Calculated properties

| crystal | case | functional | remark | 0 K thermochemical threshold energy [eV] |
|---|---|---|---|---|
| the gas-phase dissociative ionization e⁻ + TePhCl → TePh + Cl⁺ + 2 e⁻ | - | CCSD(T)//ωB97X-D3(BJ) | not checked against measurements | 15.46 |
| gas-phase ion-pair formation e⁻ + Mo(CO)(PMe3) → Mo(PMe3)⁻ (as loosely held pieces) + CO⁺ + e⁻ | - | ωB97M-V//ωB97X-D3(BJ) | not checked against measurements | 15.17 |
| gas-phase ion-pair formation e⁻ + Ni(OH)(hfac) → Ni(hfac)⁺ + OH⁻ + e⁻ | hfac: hexafluoroacetylacetonato | ωB97M-V//ωB97X-D3(BJ) | not checked against measurements | 10.00 |
| gas-phase dissociative ionization e⁻ + Mn(EtCp)(OH) → Mn(EtCp) + OH⁺ + 2 e⁻ | - | PBE0-D3(BJ)//ωB97X-D3(BJ) | not checked against measurements | 17.01 |